Calculations on gaseous Ir(SiH3)(CO)⁻ (doublet, anion of: carbonyl(silyl)iridium) with ωB97X-D3(BJ) yield a zero-point energy of 0.854 eV, a lowest normal-mode frequency (harmonic) of 8 1/cm and a maximum harmonic vibrational wavenumber of 2077 1/cm.
With vdW-DF2, we obtain for Hf(NMe2)4 adsorbed on bare β-Mo2N(001) (coverage 0.69 per nm², intact) (remark: the same calculation in r2SCAN+rVV10 missed its lab check; the surface is metastable, as it has a lower form) an Ead (negative values indicate attraction to the surface) of -2.45 eV.
With r²SCAN, we obtain for a defect of charge +2 consisting of holes self-trapped as a peroxide in an amorphous oxide of indium, gallium and zinc in the atomic ratio 10:1:1 (Fermi level at the conduction band minimum, against the perfect film) (remark: a learned potential made the glass; not checked against measurements, and a related check on crystals missed) a standard deviation over sites at the top of the valence band of the formation energy (charge +2) of 0.28 eV.
Calculations on the surface reaction HCHO_ads → CH₂_ads + O_ads on Ir(111) with 13.6 × 10¹⁴ cm⁻² of preadsorbed F (1.03 nm² cell) with RPBE//rev-vdW-DF2 (remark: the barrier may be too high, as the path starts above the reactants' lowest state; the clean surface's value is doubtful) yield a change in apparent activation energy relative to the clean surface, both measured from the gas phase of 0.27 eV.
Calculations on gadolinium on the indium site in ZnInGaO₄ (zinc indium gallium oxide) (No. 160) with DD-RSH-CAM yield a minimum Gd–O interatomic distance in charge state +2 of 2.18 Å, a Δr(Gd) from the lattice site, q = +2 of 0.37 Å, a minimum Gd–O interatomic distance in charge state +1 of 2.28 Å, a Δr(Gd) from the lattice site, q = +1 of 0.14 Å, a minimum Gd–O interatomic distance in charge state 0 of 2.28 Å and a Δr(Gd) from the lattice site, q = 0 of 0.16 Å.
Calculations on NF3 adsorbed on Si(100)-(2×1), with one NH2 and one H on each dimer, and every NH2 on the same side of the row (coverage 0.85 per nm², reacted: split into N (on Si) and 3 × F (on Si), 3 F-N bonds opened) with HSE06-D3//r2SCAN+rVV10 (remark: not checked against measurements; other products may be lower) yield a reactive adsorption energy from the gas (negative if exothermic) of -10.74 eV.
Calculations on wurtzite ZnO containing 16.7 at.% magnesium relative to total cations ((0001) film at +2% biaxial strain, one quasi-random Zn40Mg8O48 cell) with GGA-PBEsol (remark: not checked against measurements) yield a piezoelectric coupling coefficient kt^2 of 15.3 %.
With scalar-relativistic ωB97M-V, we obtain for an isolated neutral B–As atom pair (lowest electronic state found, head-on collision, by centre-of-mass energy) (remark: not checked against measurements) a minimum internuclear distance at a collision energy of 1000 eV of 0.3458 Å and a minimum internuclear distance at a collision energy of 3000 eV of 0.2082 Å.
Calculations on the gas-phase dissociation HfCp2Br → HfCpBr + Cp with B2GP-PLYP-D3(BJ)//ωB97X-D3(BJ) (remark: not checked against measurements; a ground state's spin is unsure) yield a dissociation energy at 0 K of 4.80 eV.
With binary-encounter-Bethe (BEB) theory on Hartree-Fock orbitals with an ωB97M-V threshold, we obtain for gaseous FeCp(CO)2 (name: dicarbonyl(cyclopentadienyl)iron) (remark: not checked against measurements; Hartree-Fock's electronic state may differ from DFT's) a peak electron-impact TICS of 17.7 Å² and an incident electron energy at maximum ionization cross section of 90 eV.
With rev-vdW-DF2, we obtain for the reaction Ti(Cp)* → Ti(cyclo[CCHCHCHCH])* + H* on Si-terminated C49-TiSi2(021) (axes a < c < b) a breaking C-H bond distance at the TS of 1.65 Å, an absolute value of the transition-state imaginary frequency, frozen slab of 1304 1/cm, a net Bader charge on the adsorbate in the activated complex of 0.01 e and a change in forward activation energy on including zero-point energy of -0.20 eV.
Calculations on SiGe (F-43m) with Ga on 0.926% of the Ge sites (2.2×10²⁰ cm⁻³) (ordered alloy, periodic array of neutral dopants, at the undoped r2SCAN lattice, no spin-orbit coupling) with LAK on r2SCAN geometries (remark: the same calculation in HSE06 missed its lab check) yield a calculated energy gap change of the dopant-free host with an equal number of holes in a homogeneous neutralizing background of 0.004 eV, a conductivity effective mass of the undoped host with an equal hole concentration in jellium of 0.305 m0 and an unscreened plasma energy of the pristine host with as many holes and a uniform compensating background charge of 0.991 eV.
Calculations on the gas-phase reaction InMe(NH2)2 → InMe(NH2) + NH2 with PBE0-D3(BJ) yield an In-N bond length to the leaving ligand in the reactant of 2.027 Å, a Wiberg-Mayer bond order to the leaving group (total) of 0.92, a relaxed bond force constant k_relaxed for the bond that dissociates of 232 N/m, a q_Bader(leaving ligand) in the reactant of -0.56 e and an electronic bond dissociation energy without fragment relaxation of 317 kJ mol⁻¹.
With harmonic transition-state theory on r2SCAN+rVV10//rev-vdW-DF2, we obtain for the reaction C2H5* → CH3* + CH2* on Si-terminated CoSi2(111) (remark: the same calculation in rev-vdW-DF2 missed its lab check on barriers) a decadic logarithm of the forward rate coefficient in s⁻¹ at 200 °C of -5.2, a decadic logarithm of the forward rate coefficient in s⁻¹ at 300 °C of -2.1, a decadic logarithm of the forward rate coefficient in s⁻¹ at 400 °C of 0.1 and a 300 °C reverse rate constant per site at unit coverages, log10(k/s⁻¹) of -2.2.
Calculations on gaseous AlH2(NH2) (name: amidodihydridoaluminium) with binary-encounter-Bethe (BEB) theory on Hartree-Fock orbitals with an ωB97M-V threshold (remark: not checked against measurements) yield a total EI cross section (12 eV) of 0.287 Å², a total EI cross section (15 eV) of 1.20 Å², a total EI cross section (20 eV) of 2.80 Å², a total EI cross section (30 eV) of 4.88 Å², a total EI cross section (50 eV) of 6.30 Å² and a total EI cross section (70 eV) of 6.46 Å².
Calculations on Pd2N (Pnnm) with RPBE//rev-vdW-DF2 (remark: not checked against measurements; counts from a falsely ferromagnetic state of an element; has imaginary modes) yield an enthalpy of formation at 298 K from solid Pd and N₂ gas at 1 bar (harmonic approximation) of 0.727 eV per atom.
Calculations on Ru(PF₃)₂ adsorbed on CsCl-type RuSi(110) with Ru/Si termination with rev-vdW-DF2 yield a Bader charge on the adsorbate (net) of -0.69 e, a work-function difference between the surface with and without the adsorbate, one adsorbate per 0.97 nm² of 0.57 eV and a harmonic ν_max of the adsorbate of 846 1/cm.
With harmonic transition-state theory on RPBE//rev-vdW-DF2, we obtain for the CHNC(CH₃)NC + O → CNC(CH₃)NC + OH reaction with all species adsorbed on Ru(0001) a log10 of the forward rate coefficient in s⁻¹ per surface site at 200 °C, for unit coverages of the reactants of -4.9, a log10 of the forward rate coefficient in s⁻¹ per surface site at 300 °C, for unit coverages of the reactants of -1.7, a log10 of the forward rate coefficient in s⁻¹ per surface site at 400 °C, for unit coverages of the reactants of 0.5 and a 300 °C reverse rate constant per site at unit coverages, log10(k/s⁻¹) of -0.5.
Calculations on an O atom (bonded to 3 In and 1 Ga; 3.52 Å from the defect) at an O vacancy (charge +2; the missing O was bonded to 3 In and 1 Zn; nearest metals In at 2.1 Å, In at 2.2 Å, Zn at 2.4 Å, In at 2.8 Å and Zn at 3.5 Å) in a-In–Ga–Zn–O with cation ratio In:Ga:Zn = 1:1:2 with LAK on r2SCAN geometries (remark: such values missed their lab check; a learned potential made the glass; includes a lasting rearrangement of the glass) yield a ¹⁷O NMR quadrupolar coupling parameter C_Q of 1.56 MHz.
With r²SCAN, we obtain for Cr on Ta's site at the stacking fault on (0001) in TaSi2 (P6222) (with a shift of 1/6[2-1-10]) a local magnetic moment on Cr in the site adjacent to the fault plane of 1.20 μB and a local magnetic moment on Cr in the bulk-like region away from the fault of 1.51 μB.
With r2SCAN+rVV10, we obtain for a full inhibitor layer of benzotriazole (bound by benzotriazole + OH* → C6H4N3* + H2O) on amorphous SiO₂ with 4.1 OH per 100 Å² of surface (1.45 nm² cell, 2.1 molecules per nm²) (remark: one patch of a glass that a learned potential made; the full layer is unfavourable at 200 °C and 100 Pa; the slab has a lower form) an average N-Si distance in the surface bonds of 1.79 Å, a mean Q_Bader of a molecule's largest adsorbed fragment of -0.79 e and a difference in cell dipole moment, inhibited minus uninhibited surface (positive if its positive end points outward) of 0.54 e Å.
Calculations on an isolated pair of neutral Ti and Nb atoms (lowest electronic state found, spin-unrestricted) with scalar-relativistic r2SCAN yield an expectation value of S² at a separation of 2 Å of 3.94.
With r2SCAN on HSE06 geometries, we obtain for an oxygen vacancy in HfO₂ (hafnium oxide) (No. 29) (charge +1, spin 1/2, on the O site with 3 Hf at a mean 2.10 Å, about C1 symmetry, nucleus: O with 4 Hf at 2.09 to 2.34 Å, 4.49 Å from the atom with the most spin) (remark: the electron may be partly the host's own; the sign means little, as η is near 1) a ¹⁷O quadrupolar coupling constant CQ of 1.01 MHz.
Calculations on HfCpN adsorbed on Hf/N-terminated HfN(100) with RPBE//rev-vdW-DF2 (remark: the same calculation in rev-vdW-DF2 missed its lab check; the program warned about an electronic state) yield a formation energy referenced to solid Hf and gas-phase CH₄, NH₃ and H₂ of 5.58 eV.
With RPBE, we obtain for Cu_Si substitutional defect at the coincidence-site interface of tetragonal-phase MoSi₂(110) and Ti-terminated TiN(111) (one solute atom per 0.71 nm², matched at 4:9 surface cells, rotated by 0.1°, TiN strained by 0.9% and 0.6%) (remark: the same calculation in r2SCAN missed its lab check; an idealized interface, with no sites tried inside the TiN; the conductor would break within itself first) a solute-induced change in the work of separation per solute atom in the Rice-Wang model, solute on the TiN side after fracture (negative = embrittling) of 0.08 eV.
With B2GP-PLYP-D3(BJ)//ωB97X-D3(BJ), we obtain for the gas-phase dissociative ionization e⁻ + GaH(OMe) → GaH⁺ + OCH3 + 2 e⁻ (remark: not checked against measurements) a 0 K thermochemical limit for the reaction of 10.77 eV.
Calculations on an isolated 2.96 nm thick (101) slab of MoSi₂ (molybdenum silicide) (No. 139) (30 atomic layers, both faces Si-terminated and cut 0.99 Å above the next Mo layer, 300 K, current along [1-1-1]) with r²SCAN (remark: not checked against measurements) yield a G_ball/W (ΔEF = -0.2 eV) of 7.63 G₀/nm, a G_ball/W (ΔEF = -0.1 eV) of 7.84 G₀/nm, a G_ball/W (ΔEF = +0.1 eV) of 7.82 G₀/nm and a G_ball/W (ΔEF = +0.2 eV) of 6.87 G₀/nm.
With ωB97M-V/SMD//B3LYP-D4, we obtain for the Si(OH)₃-OB(OH)₂ + HF reaction in water (Si–O cleavage, borosilicate glass cluster model) (3 further explicit waters, etchant at 1 mol/L, an alternative to the lowest path found, associative path) (remark: this method missed its lab check) a ΔG‡ at 25 °C (maximum rise in G from the reactants or any prior minimum) of 66.1 kJ mol⁻¹.
With harmonic transition-state theory on r2SCAN+rVV10//rev-vdW-DF2, we obtain for the step Ti(C₂H₅)Cl₃* + H* → TiCl₃* + C₂H₆* on the Al-terminated γ-TiAl(110) surface (remark: the same calculation in rev-vdW-DF2 missed its lab check on barriers; the energy of spin polarization is rev-vdW-DF2's; a much lower path may exist; the slab's lower magnetic state isn't used) a 300 °C reverse rate constant per site at unit coverages, log10(k/s⁻¹) of 2.0.
With r²SCAN, we obtain for one fluorine atom introduced into the amorphous Ti₃₅Si₂₂N₄₃ structure (in one cell, at the highest saddle of the easiest endless path, with nearby atoms Ti 1.99, Ti 2.00, Si 2.40 Å away) (remark: a learned potential made the glass) a partial charge on fluorine from Bader analysis of -0.82 e, an estimated fluorine partial volume v_F of 9.8 Å³ and a displacement of the most displaced host atom (Si) of 0.97 Å.
Calculations on the gas-phase ion-pair formation e⁻ + B(tBu)Cl2 → BCl2⁻ + tBu⁺ + e⁻ with B2GP-PLYP-D3(BJ)//ωB97X-D3(BJ) (remark: not checked against measurements) yield a 0 K thermochemical limit for the reaction of 9.55 eV.
Calculations on the aqueous Si(OSiH₃)₂(OH)-OSiH₃ + H₃PO₄ + H₃O⁺ reaction (Si–O cleavage, SiO₂ cluster model) (3 further explicit waters, etchant at 1 mol/L, its parts already together, associative path) with ωB97M-V/SMD//B3LYP-D4 (remark: this method missed its lab check) yield a ΔG‡ at 25 °C (maximum rise in G from the reactants or any prior minimum) of 70.5 kJ mol⁻¹ and a log10 of the per-bond transition state theory rate in s⁻¹ at 25 °C with 1 M preformed etchant complex of 0.4.